Computed values

- Mg at the Σ11 (113)[1-10] symmetric tilt grain boundary in fcc Ir, substituting for Ir, 8.16 solute atoms per nm²: DFT (r2SCAN) shortest Mg-Mg distance 2.72 Å, shortest Mg-Ir distance 2.76 Å, Bader charge of the Mg solute 1.62 e, expansion normal to the boundary, relative to the clean one 0.06 Å
- rock-salt MgO Σ17 (410)[001] symmetric tilt grain boundary: DFT (r2SCAN) shortest Mg-Mg distance 2.82 Å, shortest Mg-O distance 1.93 Å, shortest O-O distance 2.82 Å